DFT results

## K₂IrH₂F₈ [P2₁/c]
r2SCAN meta-GGA results
size of the H NMR quadrupolar coupling C_Q: 0.192 MHz
frequency of the uppermost H NQR line: 0.145 MHz

## Cu2CrO4 [I41/amd]
r2SCAN+U results
size of the Cr NMR quadrupolar coupling C_Q: 4.94 MHz
frequency of the uppermost Cr NQR line: 2.47 MHz
electric field gradient V_zz at O: 5.79 ×10²¹ V/m²
(V_xx − V_yy)/V_zz at the O site: 0.89
size of the O NMR quadrupolar coupling C_Q: 3.58 MHz
frequency of the uppermost O NQR line: 0.964 MHz